## interstitial H near the interface of Al2O3 on cation-terminated In0.5Ga0.5As(001), 0.1 Å into the amorphous Al2O3 from interface 1, the upper cation-terminated (001) face of In0.5Ga0.5As against Al2O3, bonded to 1 O at charge +1, bonded to 1 O at charge -1
TASK results
remark: one site in one model; shallow levels aren't counted
charge state stable throughout the band gap of In0.5Ga0.5As: 1 e